Q: What does SevenNet-0 (machine-learned potential) give for SrFeRuO6 (space group P-31m, #162)?
A: The speed of sound (shear waves, polycrystal) is 2.038 km s⁻¹ and the elastic Debye temperature θ_D is 285.1 K.

Q: What does LDA give for Co6RhNi (space group Pmm2, #25)?
A: The net magnetization is 1.34 μB/atom.

Task: estimate the GGA-PBEsol result for Fe2Pt7 (space group P-31m) (+1.5% uniaxial strain along [0001], other dimensions held).
Answer: net magnetization 0.94 μB/atom

Task: estimate the GGA-PBEsol result for RaSrCaFeO6 (space group F-43m).
Answer: formation energy from the elements -2.18 eV per atom

In experiments on unstrained ZnS (phase not stated), the electron mass is 0.28 m_e (300 K).
Task: estimate the GGA-PBEsol result for 4H-ZnS (space group P63mc, #186) (sheared by +3.6% between the [0001] and [1-100] axes).
Answer: electron effective mass m* 0.17 m₀

Q: What does WC give for Si2CN4 (space group Aea2, #41) (-4.5% isotropic strain within the (010) plane)?
A: The calculated lowest direct bandgap is 4.163 eV.

Q: What does evGW0@PBEsol give for Ti2N2S (space group Cmc21) (+1% uniaxial strain along [001]) (remark: doubtful: the step to a band edge, which was taken from another method's bands, may not hold here)?
A: The calculated bandgap is 3.04 eV.

Task: estimate the GGA-PBEsol result for Rh3Al (space group Pmmn, #59).
Answer: formation energy from the elements -0.45 eV per atom